Computed values

According to ωB97M-V//ωB97X-D3(BJ), gaseous CoI2⁺ (quintet, cation of: cobalt diiodide) (remark: the triplet is spin-contaminated, so the true gap may differ much; a ground state's spin is unsure) has an E(triplet) − E(quintet) of -0.15 eV.